| compound | case | method | net Bader charge of the iridium atom in the ground state [e] | Bader charge on Ir in the core-hole state, including the charge of the hole [e] |
|---|---|---|---|---|
| bare Ir(111) | surface Ir atom (bonded to 9 Ir, and to Ti of the adsorbate; 0.1 Å above the adsorbate-free surface's top heavy atom) beside intact adsorbed TiCl4, coverage 0.98 per nm² | r²SCAN on r²SCAN+rVV10 geometries | -0.37 | -0.49 |